{"formula": "SnSi2O6", "sg": "C2", "xc": "PBEsol", "mean nearest-neighbour (NN) separation for oxygen [Å]": 1.630}
{"formula": "Li2N2O5S", "sg": "C2, No. 5", "xc": "LDA", "mean nearest-neighbour (NN) separation for oxygen [Å]": 1.249, "mean nearest-neighbour (NN) separation for sulfur [Å]": 1.658}